First-principles data

formula & space group & system & theory & remark & result & measured \\
\hline
V₄PoTe₃ & Pmm2 & - & r2SCAN+rVV10 & - & ΔEf -0.55 eV per atom & - \\
LiMn2Zn & F-43m & - & r2SCAN & - & ΔEf -0.03 eV per atom & - \\
Na₈MgIn₆TiS₁₆ & P2/m & - & HSE06 & - & total magnetic moment per atom 0.00 Bohr magnetons per atom & - \\
La₃As₄ & P-1 & - & r2SCAN+rVV10 & - & volumetric mass density 6.02 g/cm³; decomposition energy (negative if stable) 70 meV/atom; energy of cohesion 5.08 eV per atom; N(EF) 0.09 per eV per atom & - \\
PdRuMoO₆ & C2/c & - & r2SCAN & - & ΔEf -1.33 eV per atom & - \\
Hf₃Co₄Pd₂In₃ & I4/mmm & - & r2SCAN & - & total magnetic moment per atom 0.00 Bohr magnetons per atom & - \\
Co₁₆Ni₈Au₃ & P-3m1 & - & r2SCAN & the magnetic order is undecided & maximum local moment m_max 1.99 μB; net magnetization 1.32 T; Fermi-level spin polarization magnitude 70 %; FM stabilisation energy against the most favourable competing order 0.0 meV per magnetic atom & - \\
CdMnGeO₄ & Pnma & - & r2SCAN+U+rVV10 & - & maximum local moment m_max 4.26 μB; net magnetization 0.00 T; FM stabilisation energy against the most favourable competing order -6 meV per magnetic atom & - \\
Co₂PdPtGe₂ & P2₁/m & - & r2SCAN+DMFT at 600 K with a fixed double counting & - & percentage of magnetic-ion-derived states at the poorer edge of the DMFT gap Eg, reported as 0 if Eg is zero or set by a wide band 0.00 % & - \\
CaV₂O₆ & C2/m & - & r2SCAN+rVV10 & - & V/N 13.4 Å3/atom & - \\
MoMnC & P2₁/c & - & r2SCAN & - & maximum local moment m_max 2.81 μB; net magnetization 0.00 T; Fermi-level spin polarization magnitude 0.00 %; FM stabilisation energy against the most favourable competing order -69 meV per magnetic atom & - \\
tetragonal CuCr₂O₄ & I4₁/amd & - & r2SCAN+U & - & volumetric mass density 5.40 g/cm³; decomposition energy (negative if stable) 15 meV/atom & density = 5.4 g/cm³ (tetragonal spinel) \\
SiB₂P₄ & I-4 & - & r2SCAN+rVV10 & - & volumetric mass density 2.72 g/cm³; energy of cohesion 4.69 eV per atom & - \\
CaAuSb & P6₃mc & - & PBEsol with spin-orbit coupling & - & band gap Eg calculated using PBEsol with SOC 0.00 eV & - \\
W₂MoO₇ & P1 & - & r2SCAN+U+rVV10 & - & ΔEf -2.13 eV per atom & - \\
LaMn₃C & R-3m & - & r2SCAN & - & calculated bandgap energy 0.00 eV & - \\
MgWN₂ & R3m & - & r2SCAN & - & K0 277 GPa & - \\
MnF₃ & Pnma & - & r2SCAN+U+rVV10 & - & volumetric mass density 3.71 g/cm³ & MnF3 (triclinic, distorted rhombohedral, P-1): density = 3.66 g/cm³ (powder, X-ray diffraction) \\
CrS & F-43m & - & r2SCAN & - & shear modulus 8 GPa; Young's modulus of elasticity 23 GPa & - \\
MnFeN2 & I-42d & (110) surface & r2SCAN & - & E_surf 1.57 J m-2 & - \\
BaNi₂Fe₈O₁₃(TeO₃)₂ & R3 & - & r2SCAN+U+rVV10 & - & V/N 12.5 Å3/atom & - \\
WNF & P2₁/c & - & r2SCAN+rVV10 & - & V/N 12.4 Å3/atom & - \\
CsBiOF₄ & Pmma & - & r2SCAN & - & total magnetic moment per atom 0.00 Bohr magnetons per atom & - \\
Cu₃Co₆Se₈ & P-4m2 & - & r2SCAN & - & total magnetic moment per atom 0.00 Bohr magnetons per atom & - \\
Ni3GaP3 & Cm & - & r2SCAN+rVV10 & - & total magnetic moment per atom 0.00 Bohr magnetons per atom & - \\
SrV₂O₅ & C2/c & - & r2SCAN+U & the magnetic order is undecided & maximum local moment m_max 1.42 μB; net magnetization 0.21 T; FM stabilisation energy against the most favourable competing order 0.0 meV per magnetic atom & - \\
CsNaMn₂P₂ & P4/nmm & - & r2SCAN+rVV10 & - & shear modulus 25 GPa; Young's modulus of elasticity 59 GPa & - \\
GeS₂ & Ibam & - & HSE06 & - & calculated minimum direct energy gap 3.26 eV & - \\
Ti₂RuO₇ & Cmc2₁ & - & r2SCAN+rVV10 & - & V/N 10.9 Å3/atom & - \\
Y₄MnFe₂AlO₁₂ & P2₁/c & - & r2SCAN & - & V/N 11.0 Å3/atom & - \\
Cu₁₀Fe₂Sc₁₁ZrO₂₅N & Pm & - & r2SCAN+U & - & ΔEf -2.63 eV per atom & - \\
Ru₂SiO₆ & P4₂/mnm & - & r2SCAN & - & ΔEf -1.69 eV per atom & - \\